Calculated properties

the reaction cyclo[C(CH2CH3)(O)CHCCHCH]* → cyclo[C(CH2CH3)(O)CHCCCH]* + H* on Ir(100) by rev-vdW-DF2 -> C-H bond length in the transition state (breaking bond) 1.57 Å, imaginary frequency of the transition state (magnitude, rigid slab) 867 cm⁻¹, q_Bader(ads) at the TS -0.83 e, ZPVE correction to the forward barrier height -0.14 eV
bond scission in CH₃CH(CH₂)CH₃* yielding CH₃C(CH₂)CH₃* + H* on Al-terminated Al₃Ta(110) after adsorption of an additional 17.2 Al atoms nm⁻², surface cell area 1.4 nm² by rev-vdW-DF2 -> C-H bond length in the transition state (breaking bond) 1.94 Å, imaginary frequency of the transition state (magnitude, rigid slab) 216 cm⁻¹, q_Bader(ads) at the TS -0.86 e, ZPVE correction to the forward barrier height -0.17 eV
CH₂NH* → CHNH* + H* step on a η2-CuAl(001) slab with Al/Cu termination, Miller indices referred to axes b < c < a by rev-vdW-DF2 -> C-H bond length in the transition state (breaking bond) 1.69 Å, imaginary frequency of the transition state (magnitude, rigid slab) 622 cm⁻¹, q_Bader(ads) at the TS -1.57 e, ZPVE correction to the forward barrier height -0.16 eV
(CH₃)₃CNH₂* dissociation into CH₃C(CH₂)(CH₃)NH₂* + H* on the Ru(0001) surface at an acac coverage of 2.5 nm⁻², 1.59 nm² cell, acac: acetylacetonate by rev-vdW-DF2 -> C-H bond length in the transition state (breaking bond) 1.58 Å, imaginary frequency of the transition state (magnitude, rigid slab) 918 cm⁻¹, q_Bader(ads) at the TS 0.00 e, ZPVE correction to the forward barrier height -0.15 eV
CH₃NCH₂* → CH₂NCH₂* + H* on the Al-terminated Ni₂Al₃(10-11) surface by rev-vdW-DF2 -> C-H bond length in the transition state (breaking bond) 1.70 Å, imaginary frequency of the transition state (magnitude, rigid slab) 447 cm⁻¹, q_Bader(ads) at the TS -1.57 e, ZPVE correction to the forward barrier height -0.14 eV
reaction Rh(MeCp)(chd)* → Rh(cyclo[CH2CHCHCHCHCH])(MeCp)* + H* on Rh(211) precovered with 11.2 H per nm², 1.78 nm² cell, chd: 1,3-cyclohexadiene by rev-vdW-DF2 (remark: the barrier may be too low, as DFT didn't follow the whole path; DFT didn't follow the whole path) -> C-H bond length in the transition state (breaking bond) 1.83 Å, imaginary frequency of the transition state (magnitude, rigid slab) 301 cm⁻¹, q_Bader(ads) at the TS -0.06 e
CH₃CH₂CH₂CH₃* dissociation to CH₃CH₂CH₂CH₂* + H* on the CoSi₂(110) surface exposing both Co and Si by rev-vdW-DF2 -> C-H bond length in the transition state (breaking bond) 1.71 Å, imaginary frequency of the transition state (magnitude, rigid slab) 767 cm⁻¹, q_Bader(ads) at the TS -0.28 e, ZPVE correction to the forward barrier height -0.11 eV
reaction Mo(N(CH3)2)4* → Mo(CH3NCH2)(N(CH3)2)3* + H* on Si-terminated tetragonal MoSi2(112) precovered with 6.1 Cl per nm², surface cell area 1.65 nm² by rev-vdW-DF2 (remark: the surface itself rearranges; the layer rearranges into a higher form than its reference, and a lower one may exist; the search may have missed a lower arrangement of the layer; may include a further rebuilding of the surface) -> C-H bond length in the transition state (breaking bond) 1.63 Å, imaginary frequency of the transition state (magnitude, rigid slab) 972 cm⁻¹, q_Bader(ads) at the TS -0.54 e, ZPVE correction to the forward barrier height -0.03 eV
reaction Ni(tmeda)Cl2* → Ni(CH3N(CH3)CH2CHN(CH3)CH3)Cl2* + H* on Al/Ni-terminated NiAl(110) precovered with 3.0 CH3CH(CH2)CH3 per nm², 1.64 nm² cell, tmeda: tetramethylethylenediamine by rev-vdW-DF2 (remark: the layer rearranges into a higher form than its reference, and a lower one may exist) -> C-H bond length in the transition state (breaking bond) 2.04 Å, imaginary frequency of the transition state (magnitude, rigid slab) 339 cm⁻¹, q_Bader(ads) at the TS -0.57 e, ZPVE correction to the forward barrier height -0.23 eV
Mo((CH₃)₃CN)2(N(CH₃)₂)2* → Mo((CH₃)₃CN)2(CH₃NCH₂)(N(CH₃)₂)* + H* step on Mo(110) with a preadsorbed CO layer of 4.6 nm⁻², surface cell area 1.75 nm² by rev-vdW-DF2 -> C-H bond length in the transition state (breaking bond) 1.62 Å, imaginary frequency of the transition state (magnitude, rigid slab) 905 cm⁻¹, q_Bader(ads) at the TS -1.44 e, ZPVE correction to the forward barrier height -0.16 eV
cyclo[CCHCHCHCH]* + * → cyclo[CCCHCHCH]* + H* on HfN(100) (Hf/N-terminated) by rev-vdW-DF2 -> C-H bond length in the transition state (breaking bond) 1.71 Å, imaginary frequency of the transition state (magnitude, rigid slab) 962 cm⁻¹, q_Bader(ads) at the TS -1.76 e, ZPVE correction to the forward barrier height -0.14 eV
reaction Cu(P(CH3)3)(acac)* → Cu(CH3C(O)CHC(CH2)O)(P(CH3)3)* + H* on Al-terminated θ-CuAl2(001) precovered with 21.9 Cu per nm², 1.83 nm² cell, acac: acetylacetonate by rev-vdW-DF2 (remark: the surface itself rearranges; counts from the reactant's rearranged layer; the top may be too high, as its layer is in a higher form than the reactant's; the layer is metastable) -> C-H bond length in the transition state (breaking bond) 1.67 Å, imaginary frequency of the transition state (magnitude, rigid slab) 977 cm⁻¹, q_Bader(ads) at the TS -0.48 e, ZPVE correction to the forward barrier height -0.16 eV
reaction Sc(Me-amd)Cp2* → Sc(CH3NC(CH3)NCH2)Cp2* + H* on Al/Sc-terminated Al3Sc(111) precovered with 6.9 H per nm², 2.03 nm² cell, Me-amd: N,N'-dimethylacetamidinate by rev-vdW-DF2 (remark: the search may have missed a lower arrangement of the layer) -> C-H bond length in the transition state (breaking bond) 2.09 Å, imaginary frequency of the transition state (magnitude, rigid slab) 57 cm⁻¹, q_Bader(ads) at the TS -0.50 e, ZPVE correction to the forward barrier height -0.17 eV
the reaction CH4* → CH3* + H* on Si-terminated C54-TiSi2(111) precovered with 10.3 CH3 per nm², 1.36 nm² cell by rev-vdW-DF2 (remark: the layer has a lower arrangement that the search missed; the barrier may be too high, as the path starts above the reactants' lowest state; the surface itself rearranges; counts from the reactant's rearranged layer; the top may be too high, as its layer is in a higher form than the reactant's; may include a further rebuilding of the surface) -> C-H bond length in the transition state (breaking bond) 1.62 Å, imaginary frequency of the transition state (magnitude, rigid slab) 1018 cm⁻¹, q_Bader(ads) at the TS -0.60 e, ZPVE correction to the forward barrier height -0.08 eV
the reaction cyclo[CH2CH2CH2CH2CH]* → cyclo[CH2CH2CH2CHCH]* + H* on Cu(111) by rev-vdW-DF2 -> C-H bond length in the transition state (breaking bond) 1.50 Å, imaginary frequency of the transition state (magnitude, rigid slab) 967 cm⁻¹, q_Bader(ads) at the TS -0.19 e, ZPVE correction to the forward barrier height -0.15 eV
the reaction Rh(CH2CHCH2)(CO)2* → Rh(CH2CHCH)(CO)2* + H* on Al/Rh-terminated RhAl(110) precovered with 15.8 Al per nm², 1.01 nm² cell by rev-vdW-DF2 (remark: the surface itself rearranges) -> C-H bond length in the transition state (breaking bond) 1.72 Å, imaginary frequency of the transition state (magnitude, rigid slab) 852 cm⁻¹, ZPVE correction to the forward barrier height -0.16 eV